{"formula": "GeSSe", "case": "I replacing Se (I_Se) in a sheet, 1 in 12", "xc": "PBE", "remark": "doubtful", "WF [eV]": 5.75}
{"formula": "NiSi2", "sg": "Fm-3m", "case": "(111) surface, 6.2 Å film", "xc": "r2SCAN", "WF [eV]": 4.60, "experiment": "NiSi2 (Fm-3m): work function = 5.03 eV"}
{"formula": "TaSnS3Se", "sg": "Pm", "case": "sheet, 1 layer", "xc": "LDA", "remark": "doubtful", "WF [eV]": 5.55}
{"formula": "TaTe₄", "sg": "P4/mcc, No. 124", "case": "(110) facet, 9.4 Å film", "xc": "PBE", "WF [eV]": 4.06}
{"formula": "Co2CSe", "sg": "Pmn21", "case": "(100) surface, 7.0 Å film", "xc": "PW91", "WF [eV]": 5.22}
{"formula": "gamma TiAl", "case": "(110) facet, 8.0 Å film", "xc": "LDA", "WF [eV]": 4.18}
{"formula": "Tl", "case": "(0001)-oriented film, about 14 Å thick, with Al for the outermost Tl", "xc": "PBE", "WF [eV]": 3.99}
{"formula": "GdYGe₂", "sg": "Amm2, No. 38", "case": "(010) facet, 4.3 Å film", "xc": "LDA+U", "WF [eV]": 3.95}
{"formula": "rutile VO2", "sg": "P42/mnm", "case": "(100) surface, 9.1 Å film", "xc": "PBE", "WF [eV]": 5.65, "experiment": "VO2 (P21/c): work function = 4.81 eV"}
{"formula": "AgCuIn4", "sg": "I422", "case": "(100) surface, 10.1 Å film", "xc": "PBEsol", "WF [eV]": 4.08}
{"formula": "GeSb2Te4", "sg": "R-3m", "case": "(10-11) surface, 3.7 Å film", "xc": "PBEsol", "WF [eV]": 4.90}
{"formula": "TaMoN", "sg": "P4/nmm", "case": "(100) surface, 4.6 Å film", "xc": "PBE", "WF [eV]": 4.10}
{"formula": "Janus PtSSe", "case": "nanosheet, 4 layers", "xc": "LDA", "remark": "doubtful", "WF [eV]": 5.57}
{"formula": "Hf₄C₃N", "sg": "R3̄m, No. 166", "case": "(112̄0) facet, 4.9 Å film", "xc": "PBEsol", "WF [eV]": 3.66}
{"formula": "FePt", "case": "(110) film, about 8 Å thick", "xc": "vdW-DF-cx", "WF [eV]": 4.89}
{"formula": "PdNiAu₂", "sg": "P4/mmm, No. 123", "case": "(110) facet, 8.3 Å film", "xc": "PBE", "WF [eV]": 5.17}
{"formula": "C", "case": "nanosheet", "xc": "PBE", "WF [eV]": 4.24}
{"formula": "TiVGe₄", "sg": "F222, No. 22", "case": "(110) facet, 4.3 Å film", "xc": "rSCAN", "WF [eV]": 4.62}
{"formula": "AlBNAs", "sg": "Cm", "case": "(010) surface, 3.9 Å film", "xc": "r2SCAN", "WF [eV]": 4.26}
{"formula": "PtNiGeSi", "sg": "P2₁/m, No. 11", "case": "(010) facet, 7.2 Å film", "xc": "PBEsol", "WF [eV]": 4.79}
{"formula": "NbW", "sg": "Cmmm, No. 65", "case": "(100) facet, 8.0 Å film", "xc": "WC", "WF [eV]": 3.30}
{"formula": "Heusler Ni₂MnIn", "case": "(110) facet, 8.6 Å film", "xc": "LDA", "WF [eV]": 4.54}
{"formula": "Co₃Ir", "sg": "P6₃/mmc, No. 194", "case": "(0001) facet, 6.2 Å film", "xc": "PBE", "WF [eV]": 5.09}
{"formula": "Ti", "case": "(101̄0)-oriented film, about 13 Å thick, with Nb for the outermost Ti", "xc": "r2SCAN", "WF [eV]": 3.76}